First-principles data

1. a-In2O3, In atom (neighbours O at 2.12, 2.12, 2.14, 2.17, 2.27 and 2.33 Å; nearest metal In at 3.10 Å), defect-free, melt-quenched sample 5: LAK ΔSCF on r²SCAN geometries (remark: not checked against measurements; a learned potential made the glass) In 3d core-level shift (CLS) from the mean In binding energy in the pristine film -0.11 eV
2. amorphous ternary oxide containing indium and zinc in a mole ratio of 1 to 1, In atom (neighbours O at 2.10, 2.12, 2.18, 2.21, 2.24 and 2.27 Å; nearest metal Zn at 3.14 Å; 3.05 Å from the defect) at interstitial H (charge +1; as a hydroxyl; nearest metals In at 2.6 Å, In at 2.7 Å, In at 2.8 Å, Zn at 3.0 Å and In at 3.1 Å): HSE06 ΔSCF on r²SCAN geometries (remark: not checked against measurements; a learned potential made the glass; without the cell's charged background, about 0.2 eV higher per unit of positive charge) In 3d core-level shift (CLS) from the mean In binding energy in the pristine film 0.16 eV
3. amorphous In-Ga oxide (In:Ga = 2:1), In atom (neighbours O at 2.07, 2.11, 2.15, 2.15 and 2.16 Å; nearest metal Ga at 3.03 Å; 2.21 Å from the defect) at an O vacancy (charge +2; the missing O was bonded to 4 In; nearest metals In at 2.2 Å, In at 2.4 Å, In at 2.6 Å, In at 2.7 Å and In at 3.5 Å): HSE06 ΔSCF on r²SCAN geometries (remark: not checked against measurements; a learned potential made the glass; without the cell's charged background, about 0.2 eV higher per unit of positive charge) In 3d core-level shift (CLS) from the mean In binding energy in the pristine film 0.19 eV
4. amorphous In-Ga-Zn oxide (In:Ga:Zn = 2:1:3), In atom (with a share of the trapped electrons; neighbours O at 2.16, 2.20, 2.25 and 2.29 Å; nearest metal Ga at 2.70 Å; 5.56 Å from the defect) at an O vacancy holding one H (charge -1; as H on metal; the missing O was bonded to 2 In, 1 Ga and 1 Zn; nearest metals In at 2.0 Å, In at 2.2 Å, Zn at 2.5 Å, Ga at 3.0 Å and Zn at 3.1 Å): HSE06 ΔSCF on r²SCAN geometries (remark: not checked against measurements; a learned potential made the glass; metals trap two of the electrons, and in HSE06 such forms are almost never as stable as charge +1; without the cell's charged background, about 0.2 eV higher per unit of positive charge) In 3d core-level shift (CLS) from the mean In binding energy in the pristine film -0.40 eV